[r2SCAN+U] VCa₂O₃ (P3̄m1, #164), at a temperature of 300 K: a-axis phonon thermal conductivity κ_ph = 27 W/mK, κ_lat (b axis) = 27 W/mK, LTC along the c-axis = 24 W/mK
[DFT (r2SCAN)] RhMgAgF₆ (P3̄1c, #163), at a temperature of 600 K: a-axis phonon thermal conductivity κ_ph = 1.5 W/mK, κ_lat (b axis) = 1.5 W/mK, LTC along the c-axis = 0.64 W/mK